Calculated properties

| Compound | Symmetry | Theory | Interband ε2 (3 eV) | Interband ε2 (5 eV) |
|---|---|---|---|---|
| Ca3Pt4As4 | Pmmm | r2SCAN meta-GGA | 8.8 | 6.7 |